Task: estimate the r2SCAN with HSE06 band edges result for the O self-interstitial in ordered Cd0.75Zn0.25O in Pmn21 (at the allowed chemical potentials that minimize its formation energy).
Answer: formation energy with Fermi level in mid gap 2.48 eV

Q: What does HSE06 give for O vacancy in LaAlO3 in Cmcm (site 8f at 0 0.31 0.09)?
A: The transition level above valence band (+2/+1) is 2.83 eV, the transition level below conduction band (+2/+1) is 3.26 eV, the transition level above valence band (+1/0) is 3.78 eV, the transition level below conduction band (+1/0) is 2.30 eV, the transition level above valence band (0/-1) is 5.82 eV and the transition level below conduction band (0/-1) is 0.27 eV.

Task: estimate the r2SCAN+rVV10 result for Bi3LaO4I4 in Amm2.
Answer: exfoliation energy 17.0 meV/Å², exfoliation energy 46 meV/atom and layer step in vacuum level 0.13 eV

Q: What does r2SCAN+rVV10 give for a (100)-oriented surface of ordered Mg0.75Cd0.25Se in P-43m (half a layer of Mg termination above 2 Se)?
A: The surface energy is 0.92 J/m².

Task: estimate the r2SCAN result for a (21-30)-oriented surface of NaCs2C6N9 in P63/m (0.5 N (out of NaN) termination above C, 2 N (out of CN2), C, half a layer of N, Cs, C (out of CN2), N, NaN0.5 (out of NaN) and N).
Answer: outer atoms move out from slab middle (N) 0.52 Å

Q: What does r2SCAN give for a (11-20)-oriented surface of SiO2 in P6222 (half a layer of Si termination above 2 O)?
A: The outer atoms move out from slab middle (Si) is -0.81 Å.

Task: estimate the r2SCAN result for a (001)-oriented surface of Cu2Y in Imma (Y termination above 2 Cu).
Answer: surface energy 1.58 J/m²

Q: What does r2SCAN with HSE06 band edges give for N incorporated on the O sublattice in Ti2Nd2O5S2 in I4/mmm (8g site at (0, 0.5, 0.1)) (remark: 4f levels left out)?
A: The transition level above valence band (0/-1) is 0.00 eV and the transition level below conduction band (0/-1) is 2.03 eV.

Task: estimate the r2SCAN+rVV10 with HSE06 band edges result for P incorporated on the S sublattice in orpiment (As2S3) (Wyck. 4e, frac. coords 0.17 0.1 0.15, defect's lowest-energy growth limit).
Answer: formation energy with Fermi level in mid gap 1.69 eV

Task: estimate the r2SCAN result for Na incorporated on the Zn sublattice complexed with Na incorporated on the Zn sublattice in cubic ZnS.
Answer: metastable transition level above valence band (0/-1) 0.45 eV and metastable transition level above valence band (-1/-2) 0.55 eV

Q: What does HSE06 give for a (010)-oriented surface of GaGd3O6 in Cmc21 (2 O termination above O and 3 Gd, from the bulk band edges)?
A: The ionization potential is 6.79 eV.

Q: What does r2SCAN+rVV10 give for Ta3SIBr6 in P3m1?
A: The exfoliation energy is 18.9 meV/Å², the exfoliation energy is 77 meV/atom, the layer step in vacuum level is 1.12 eV, the layer thickness between outermost nuclei is 3.45 Å and the layer strain when freed is 0.0 %.